Simulation summary

* S at the Σ5 (001) twist GB in fcc Cu, solute coverage of one atom per 0.64 nm²: r²SCAN (remark: not checked against measurements) solute energy at the most stable free-surface site on either side of the fracture, relative to substitutional solution in bulk Cu (negative = segregates) -2.83 eV
* amorphous 2:3:1 indium-gallium-zinc oxide, O atom (neighbours Ga at 1.85 Å (which has 4 O), Zn at 2.05 Å (5 O), In at 2.24 Å (6 O); 3.04 Å from the defect) at an O vacancy (charge +1; the missing O was bonded to 1 In and 2 Ga; nearest metals Ga at 1.7 Å, In at 2.1 Å, Ga at 2.3 Å, Ga at 3.2 Å and Ga at 3.7 Å): LAK on r²SCAN geometries (remark: not checked against measurements; a learned potential made the glass; this form is never the stable one in HSE06) ¹⁷O isotropic hyperfine coupling constant -56.5 MHz, ¹⁷O hyperfine coupling A_xx (smallest-magnitude principal value) -47.2 MHz, principal value of A(¹⁷O) with the second-largest magnitude -47.7 MHz, oxygen-17 principal hyperfine parameter A of largest magnitude -74.7 MHz
* NH3 adsorbate on a bare m-ZrO2(001) slab, molecularly adsorbed at 0.93 per nm²: rev-vdW-DF2//r²SCAN+rVV10 (remark: the surface is metastable, as it has a lower form) E_ads (negative for stable adsorption) -1.35 eV
* bare Mo(110) surface, reaction Mo(NMe2)4 → C8H23MoN4* + H* (by C-H scission; Mo(NMe2)4 = tetrakis(dimethylamido)molybdenum) at a full inhibitor layer of bis(dimethylamino)dimethylsilane (bound by SiMe2(NMe2)2 → SiC6H17N2* + ½ H2; 2.0 per nm²), 1.54 nm² of surface per supercell: rev-vdW-DF2//r²SCAN+rVV10 (remark: not checked against measurements; a product has no bond to the surface, and might desorb; the inhibitors move aside, over an unknown barrier) energy of the adsorbed products relative to the separated reactants 0.22 eV
* oxygen vacancy in 1:4:1 amorphous In-Ga-Zn oxide (In:Ga:Zn cation ratio), average over 8 sites with 2 Ga + 1 Zn around the O site, E_F at the CBM, relative to ½O2: HSE06 (remark: a learned potential made the glass; not checked against measurements) defect formation energy E^f[X^q] for q = +2 4.05 eV
* bare CoSi2(111), ending in a Si-Co-Si trilayer, C atom (bonded to 2 H, N and C; one of 2 alike) of intact adsorbed HNEt2, coverage 0.91 per nm²: RPBE ΔSCF on r²SCAN+rVV10 geometries (remark: its lab check passed, but had no case like this) C 1s binding energy (referenced to the Fermi level, calibrated to one measured line) 285.96 eV
* the aqueous cleavage of the Si-C bond of Si(OH)3-CH3 (a cluster model of a low-k organosilicate) by two HF, 3 further explicit waters, etchant at 1 mol/L, its parts already together, associative path: ωB97M-V/C-PCM//B3LYP-D4 (remark: this method missed its lab check) effective activation Gibbs energy at 25 °C (maximum rise above the lowest preceding minimum, reactants included) 173.6 kJ mol⁻¹, per-bond log10 TST rate (rate in s⁻¹) for 1 M preassociated etchant at T = 25 °C -17.6
* OH/NH-covered β-Si3N4(0001), with 6.0 OH nm⁻² and 6.0 NH nm⁻², (cyclopentadienyl)tris(dimethylamido)hafnium adsorbed, 1.50 nm² slab cell, gas phase at 10 Pa: transition-state theory on ωB97M-V//r²SCAN+rVV10 (remark: not checked against measurements; the slab has a lower form) log10(equilibrium coverage) of the molecularly adsorbed species at 250 °C, as a fraction of sites and with reactions neglected -7.8